Calculated properties

Compound, System, Theory, Remark, ⁷⁵As NQCC [MHz]
gallium(III) arsenide, "Au incorporated on the Ga sublattice (Au_Ga), charge 0, spin 1, about C3v symmetry, nucleus: As with 3 Ga at 2.43 to 2.46 Å and 1 Au at 2.53 Å, 2.53 Å from the atom with the most spin, mean of 3 alike", DD-PBE0 on HSE06 geometries, "the ground state is unsure; sensitive to the k-mesh; rough, as it's sensitive to the k-mesh", 36.4